First-principles data

| crystal | space group | method | remark | energy relative to the WC-type phase [meV atom⁻¹] |
|---|---|---|---|---|
| MoP (molybdenum phosphide) | Fm-3m, #225 | revTPSS | doubtful: it includes the strain energy of another functional's geometry | 709.5 |